crystal; space group; system; method; valence band maximum below the vacuum level [eV]
Ga2SSi; I-42d; (110) surface plane; r2SCAN meta-GGA; 5.33